DFT results

r2SCAN ΔSCF on HSE06 geometries gives a Si atom (bonded to 4 Si at 2.32 to 2.39 Å; 2.5 Å from the defect's centre; 1.4 Å into the Si from the interface) at an O vacancy with added H (charge 0; spin moment 1 μB; 1.1 Å into the Si from the interface) in a stack of SiO₂/Si(001) (model 2) (remark: atoms' shifts narrowly missed their lab check; one small model of the interface; the mean of any spin-split line; the passivant doesn't stay bonded at the defect; the frozen core made Si's shifts 12% too large in test molecules) a core-level Si 2p binding-energy shift (relative to the same atom without the defect) of -0.85 eV. HSE06 ΔSCF gives a Si atom (bonded to 1 N at 1.89 Å and 2 C at 2.05 to 2.08 Å; 0.0 Å from the defect's centre; 0.4 Å into the 4H-SiC from the interface) at a Si dangling bond (backed by two C and one N) (charge -1; 0.4 Å into the 4H-SiC from the interface) in a stack of (112̄0) 4H-SiC with a nitrided SiO₂ dielectric (remark: atoms' shifts narrowly missed their lab check; one small model of the interface; the frozen core made Si's shifts 12% too large in test molecules) a core-level Si 2p binding-energy shift (relative to the mean line inside the 4H-SiC without the defect) of -1.60 eV. HSE06 ΔSCF on r2SCAN geometries gives the carbon-oxygen pair (C_Si–O_C) in 4H-carborundum (4H polytype, charge +2, on the Si site with 4 C at 1.88 to 1.89 Å and the C site with 4 Si at 1.88 to 1.90 Å, atom: Si with 1 O at 1.84 Å and 3 C at 1.84 to 1.86 Å, 1.8 Å from the defect) (remark: such values missed their lab check; the frozen core may make Si's shifts 10 to 20% too large) a core-level Si 2p binding-energy shift (relative to the same site in the perfect crystal) of 1.72 eV and a core-level Si 2p binding-energy shift (relative to the mean over Si's sites in the perfect crystal) of 1.70 eV. HSE06 ΔSCF on r2SCAN geometries gives a substitutional scandium atom in diamond cubic elemental silicon (charge +1, atom: Si with 3 Si at 2.32 to 2.46 Å and 1 Sc at 2.57 Å, 2.5 Å from the defect) (remark: such values missed their lab check; one k-point can split like atoms by about 0.3 eV; the frozen core may make Si's shifts 10 to 20% too large) a core-level Si 2p binding-energy shift (relative to the perfect crystal) of -0.39 eV. HSE06 ΔSCF on r2SCAN geometries gives Hf on Si's site next to interstitial H in α-quartz SiO2 (space group P3221) (charge +1, atom: Si with 4 O at 1.58 to 1.71 Å, 2.3 Å from the defect) (remark: such values missed their lab check; the frozen core may make Si's shifts 10 to 20% too large) a core-level Si 2p binding-energy shift (relative to the perfect crystal) of 1.50 eV. r2SCAN ΔSCF on HSE06 geometries gives a Si atom (bonded to 3 O at 1.64 to 1.67 Å and 1 Si at 2.49 Å; 1.5 Å from the defect's centre; 5.5 Å into the amorphous SiO2 from the interface) at an O vacancy (charge 0; 4.4 Å into the amorphous SiO2 from the interface) in a stack of amorphous SiO2 on amorphous InGaZnO4 (model 2) (remark: atoms' shifts narrowly missed their lab check; one small model of the interface; the frozen core made Si's shifts 12% too large in test molecules) a core-level Si 2p binding-energy shift (relative to the same atom without the defect) of -0.81 eV. PBEsol ΔSCF on HSE06 geometries predicts that a Si atom (bonded to 4 O at 1.60 to 1.62 Å; 1.6 Å into the amorphous SiO2 from the Si/SiO2 interface at the channel's lower face) in a stack of HfO₂/N-incorporated SiO₂ on (001) silicon (remark: atoms' shifts narrowly missed their lab check; one small model of the interface; the frozen core made Si's shifts 12% too large in test molecules; includes this model's interface dipole) has a core-level Si 2p binding-energy shift (relative to the mean line inside the Si) of 3.38 eV, an initial-state part of the Si 2p shift (relative to the mean line inside the Si) of 1.49 eV and a final-state (screening) part of the Si 2p shift (relative to the mean line inside the Si) of 1.89 eV.